An isolated Si impurity in Ti5VC4 in C2/m was studied in r2SCAN, where its heat of solution of Si on C's site equals 1.10 eV, its heat of solution of Si on C's site at saturation equals 3.21 eV and its change of volume by one atom of Si on C's site equals 11.0 Å³.